Simulation summary

formula; symmetry; system; functional; remark; result
Cs₂HfCl₄Br₂; C2/m; under biaxial strain of +1% in the (100) plane; DFT (r2SCAN); -; "elastic strain energy 0.487 meV/atom; mean biaxial stress (tension positive) 0.226 GPa"
Sr₄SnTe₅; I4/mmm; uniaxial strain ε = +0.75% along [001]; SG4; -; "elastic strain energy 0.510 meV/atom; axial stress under uniaxial loading (tensile positive) 0.648 GPa"
Ca10CuAg; I4/mmm; -1.2% biaxial strain in the (110) plane; PET-OMat-S (machine-learned potential); -; "elastic strain energy 1.393 meV/atom; mean biaxial stress (tension positive) -0.520 GPa"
CsCdTlCl6; P312; -1.5% biaxial strain in the (0001) plane; r2SCAN+rVV10; -; "elastic strain energy 1.351 meV/atom; mean biaxial stress (tension positive) -0.422 GPa"
Cs₅H₃F₂; C2/m; under biaxial strain of +1.2% in the (001) plane; DFT-PBEsol; -; "elastic strain energy 0.753 meV/atom; mean biaxial stress (tension positive) 0.346 GPa"
L10 NiFe; P4/mmm; +3.6% shear strain between [001] and [100]; MACE-MPA-0 (machine-learned potential); -; "elastic strain energy 5.298 meV/atom; shearing stress 4.144 GPa"
ordered Mg₀.₂₅Zn₀.₇₅O; I4̄2m; uniaxial strain ε = -0.5% along [100]; PET-OMat-S+D3(BJ) (machine-learned potential); -; "elastic strain energy 0.039 meV/atom; axial stress under uniaxial loading (tensile positive) -0.248 GPa"
zinc oxide (ZnO); F4̄3m; under biaxial strain of +1.6% in the (110) plane; DFT (r2SCAN); -; "elastic strain energy 4.349 meV/atom; mean biaxial stress (tension positive) 3.669 GPa"
K₃Na₆As₂P; Immm; under biaxial strain of +3% in the (010) plane, other dimensions fixed; DFT (r2SCAN); -; "elastic strain energy 7.336 meV/atom; mean biaxial stress (tension positive) 1.510 GPa"
GaAlNP; P3m1; -1.5% uniaxial strain along [11-20]; SOGGA11; -; "elastic strain energy 1.734 meV/atom; axial stress under uniaxial loading (tensile positive) -2.406 GPa"
Bi₂S₂Se; R3̄m; uniaxial strain ε = -0.8% along [11̄00]; PET-OMat-S+D3(BJ) (machine-learned potential); -; "elastic strain energy 0.302 meV/atom; axial stress under uniaxial loading (tensile positive) -0.444 GPa"
Ir₂SbAsSe₂; P2₁; [001] axis strained by -2.25%, remaining dimensions unchanged; DFT (r2SCAN); -; "elastic strain energy 9.915 meV/atom; axial stress under uniaxial loading (tensile positive) -7.639 GPa"
Li₃Sc₃Ag₃Al₂Ga; Imm2; under biaxial strain of +1% in the (001) plane, other dimensions fixed; DFT (r2SCAN); -; "elastic strain energy 1.844 meV/atom; mean biaxial stress (tension positive) 1.713 GPa"
Zr₂N₂Se; P6₃/mmc; under biaxial strain of -1% in the (0001) plane; AM05; -; "elastic strain energy 3.326 meV/atom; mean biaxial stress (tension positive) -3.478 GPa"
CsRbGeCl4; I4mm; +2% uniaxial strain along [110], other dimensions held; TPSSh; -; "elastic strain energy -0.409 meV/atom; axial stress under uniaxial loading (tensile positive) 0.583 GPa"
rock salt aluminum nitride; -; under biaxial strain of -1.2% in the (001) plane; MEAM (force field); -; "elastic strain energy 4.302 meV/atom; mean biaxial stress (tension positive) -6.915 GPa"
YAgSn2S4; P2/m; -2% uniaxial strain along [001]; DFT-PBEsol; -; "elastic strain energy 1.892 meV/atom; axial stress under uniaxial loading (tensile positive) -1.337 GPa"
ScBiO₃; Cc; under biaxial strain of +3% in the (100) plane; PET-OMat-S (machine-learned potential); -; "elastic strain energy 12.63 meV/atom; mean biaxial stress (tension positive) 4.589 GPa"
magnesium germanium phosphide (MgGeP₂); P4̄m2; uniaxial strain ε = -0.5% along [100]; PET-OMat-S (machine-learned potential); -; "elastic strain energy 0.229 meV/atom; axial stress under uniaxial loading (tensile positive) -0.580 GPa"
AlSnTe₃; P3̄1m; under biaxial strain of -2% in the (0001) plane; DFT (LDA); -; "elastic strain energy 9.105 meV/atom; mean biaxial stress (tension positive) -2.407 GPa"
delafossite YCuO₂; R3̄m; applied [112̄0]–[11̄00] shear of +3%; DFT (LDA); -; "elastic strain energy 2.621 meV/atom; shearing stress 1.851 GPa"
ordered Sc₀.₅Al₀.₅N; P4/mmm; under biaxial strain of +3.6% in the (001) plane, other dimensions fixed; DFT (r2SCAN); -; "elastic strain energy 38.99 meV/atom; mean biaxial stress (tension positive) 15.98 GPa"
4H-silver; P6₃/mmc; under biaxial strain of -1% in the (0001) plane; optB88-vdW; doubtful; elastic strain energy 2.398 meV/atom
laitakarite (Bi₄Se₃); -; uniaxial strain ε = -4.5% along [11̄00]; r2SCAN+D3(BJ)-ATM; -; "elastic strain energy 8.554 meV/atom; axial stress under uniaxial loading (tensile positive) -1.986 GPa"